Calculated properties

| crystal | case | theory | remark | quadrupole coupling C_Q of ¹⁷O [MHz] |
|---|---|---|---|---|
| underdense amorphous InGaZnO4 of density 5.24 g/cm³ | O atom (bonded to 1 Ga and 2 Zn at 1.84 to 1.98 Å), no defects, quench #5 | HSE06 on r2SCAN geometries | such values missed their lab check; a learned potential made the glass | 3.45 |